First-principles data

Crystal  Space group  Theory  Remark  Maximum zone-center phonon frequency (no LO-TO splitting) [1/cm]
Ta-Ir compound Ta3Ir5  Amm2  r2SCAN  without LO-TO splitting  212